DFT results

## ordered InAs$_{0.25}$P$_{0.75}$ [P$\bar{4}$3m], point defect Ta$_{\mathrm{i}}$, alloy with ordered site occupancies, growth conditions best suited to forming the defect, μ_Ta − μ_Ta(elemental) = -1.38 eV
r2SCAN+rVV10 with HSE06 band edges + a hydrogenic model with r2SCAN's band mass results
remark: a lower state may be missing; not checked against measurements
defect formation energy at the valence band maximum (q = 0): 5.70 eV

## Si$_{2}$ON$_{2}$ [Cmc2$_{1}$], point defect Ti$_{\mathrm{i}}$, at the chemical-potential limit giving the lowest formation energy, Δμ(Ti) = -1.62 eV (elemental reference)
r2SCAN with HSE06 band edges results
remark: a lower state may be missing; the guest may have taken a host atom's site; not checked against measurements
defect formation energy at the valence band maximum (q = -2): 15.78 eV

## zinc-blende GaAs [F-43m], Pt on Ga's site, in the growth that favours it most, with chemical potentials relative to the elements of -0.94 eV for Pt and -0.48 eV for Ga
r2SCAN with HSE06 band edges results
remark: the defect may not keep this charge in a larger cell; not checked against measurements
defect formation energy at the valence band maximum (q = -3): 6.22 eV

## alpha-CaF$_{2}$, point defect Ti$_{\mathrm{i}}$, at the chemical-potential limit giving the lowest formation energy, Δμ(Ti) = 0 eV (elemental reference)
r2SCAN with HSE06 band edges results
remark: a lower state may be missing; not checked against measurements
defect formation energy at the valence band maximum (q = +1): -2.13 eV
defect formation energy at the valence band maximum (q = 0): 6.32 eV

## beta-Ga$_{2}$O$_{3}$ [C2/m], point defect Ge$_{\mathrm{Ga}}$, 4i site, CN = 4 (O), d$_{avg}$ = 1.85 Å, optimal growth limit for incorporation, with μ_Ge − μ_Ge(elemental) = 0 eV and μ_Ga − μ_Ga(elemental) = -1.13 eV
r2SCAN with HSE06 band edges results
remark: not checked against measurements
defect formation energy at the valence band maximum (q = +1): -3.12 eV
formation energy with the Fermi level at midgap: -1.03 eV

## ferroelectric LiNbO$_{3}$ [R3c], point defect S$_{\mathrm{O}}$, at the chemical-potential limit giving the lowest formation energy, Δμ(S) = -0.02 eV, Δμ(O) = -2.63 eV (elemental references)
r2SCAN with HSE06 band edges results
remark: not checked against measurements
defect formation energy at the valence band maximum (q = +4): -8.35 eV
defect formation energy at the valence band maximum (q = +3): -5.22 eV
defect formation energy at the valence band maximum (q = +2): -3.59 eV
defect formation energy at the valence band maximum (q = +1): -0.52 eV
defect formation energy at the valence band maximum (q = 0): 1.72 eV
formation energy with the Fermi level at midgap: 1.44 eV

## tetragonal ZrO$_{2}$, point defect Pt$_{\mathrm{i}}$, at the chemical-potential limit giving the lowest formation energy, Δμ(Pt) = 0 eV (elemental reference)
r2SCAN with HSE06 band edges results
remark: a lower state may be missing; an unsure finite-size correction; not checked against measurements
defect formation energy at the valence band maximum (q = +5): -6.50 eV
defect formation energy at the valence band maximum (q = +4): -5.26 eV
defect formation energy at the valence band maximum (q = +3): -2.43 eV

## ordered Hf$_{0.5}$Zr$_{0.5}$O$_{2}$ [P$\bar{1}$], point defect Ge$_{\mathrm{Hf}}$, alloy with ordered site occupancies, growth conditions best suited to forming the defect, μ_Ge − μ_Ge(elemental) = -3.38 eV, μ_Hf − μ_Hf(elemental) = -9.21 eV
r2SCAN with HSE06 band edges + a polaron self-interaction correction results
remark: not checked against measurements
defect formation energy at the valence band maximum (q = +1): 0.54 eV

## zinc-blende Ge$_{0.5}$Si$_{0.5}$ [F$\bar{4}$3m], point defect I$_{\mathrm{Ge}}$, at the chemical-potential limit giving the lowest formation energy, Δμ(I) = -1.06 eV, Δμ(Ge) = 0 eV (elemental references)
r2SCAN with HSE06 band edges results
remark: not checked against measurements
defect formation energy at the valence band maximum (q = +2): 4.25 eV
defect formation energy at the valence band maximum (q = +1): 4.59 eV
defect formation energy at the valence band maximum (q = 0): 5.49 eV
defect formation energy at the valence band maximum (q = -1): 6.54 eV
defect formation energy at the valence band maximum (q = -3): 9.48 eV
formation energy with the Fermi level at midgap: 5.14 eV

## Zn2SnO4 [P4122], interstitial K, in the growth that favours it most, with chemical potentials relative to the elements of -1.5 eV for K
r2SCAN with HSE06 band edges + a hydrogenic model with r2SCAN's band mass results
remark: a lower state may be missing; not checked against measurements
defect formation energy at the valence band maximum (q = 0): 4.04 eV

## α-AlF$_{3}$, point defect Cu$_{\mathrm{i}}$, at the chemical-potential limit giving the lowest formation energy, Δμ(Cu) = 0 eV (elemental reference)
r2SCAN with HSE06 band edges results
remark: a lower state may be missing; not checked against measurements
defect formation energy at the valence band maximum (q = +1): -2.98 eV
defect formation energy at the valence band maximum (q = 0): 5.94 eV
defect formation energy at the valence band maximum (q = -1): 15.13 eV
formation energy with the Fermi level at midgap: 2.28 eV

## ZnO (zinc oxide), point defect Pb$_{\mathrm{Zn}}$, at the chemical-potential limit giving the lowest formation energy, Δμ(Pb) = 0 eV, Δμ(Zn) = -0.79 eV (elemental references)
r2SCAN with HSE06 band edges results
remark: not checked against measurements
defect formation energy at the valence band maximum (q = +2): -1.24 eV
defect formation energy at the valence band maximum (q = +1): -0.25 eV
defect formation energy at the valence band maximum (q = 0): 1.23 eV
formation energy with the Fermi level at midgap: 1.03 eV

## α-quartz GeO$_{2}$, point defect Mg$_{\mathrm{Ge}}$, at the chemical-potential limit giving the lowest formation energy, Δμ(Mg) = -5.38 eV, Δμ(Ge) = -3.08 eV (elemental references)
r2SCAN with HSE06 band edges results
remark: an unsure finite-size correction; not checked against measurements
defect formation energy at the valence band maximum (q = +4): -1.59 eV

## 3R-MoS$_{2}$ [R3m], point defect Al$_{\mathrm{i}}$, at the chemical-potential limit giving the lowest formation energy, Δμ(Al) = -1.21 eV (elemental reference)
r2SCAN+rVV10 with HSE06 band edges results
remark: a lower state may be missing; not checked against measurements
defect formation energy at the valence band maximum (q = +2): 1.23 eV
defect formation energy at the valence band maximum (q = +1): 1.75 eV
formation energy with the Fermi level at midgap: 2.46 eV

## YAl$_{3}$N$_{4}$ (yttrium aluminum nitride) [Cm], point defect Cr$_{\mathrm{Y}}$, alloy with ordered site occupancies, growth conditions best suited to forming the defect, μ_Cr − μ_Cr(elemental) = 0 eV, μ_Y − μ_Y(elemental) = -2.17 eV
r2SCAN with HSE06 band edges results
remark: the host itself is unstable; the chemical potentials are unsure; an unsure finite-size correction; not checked against measurements
defect formation energy at the valence band maximum (q = +3): -4.52 eV

## AlAs (aluminum arsenide), point defect P$_{\mathrm{i}}$, at the chemical-potential limit giving the lowest formation energy, Δμ(P) = -0.24 eV (elemental reference)
r2SCAN with HSE06 band edges results
remark: a lower state may be missing; not checked against measurements
defect formation energy at the valence band maximum (q = -1): 4.58 eV